When the (110) surface of W5As4 (I4/m) (13.6 Å film) is calculated with HISS, the computed band gap is 0.00 eV.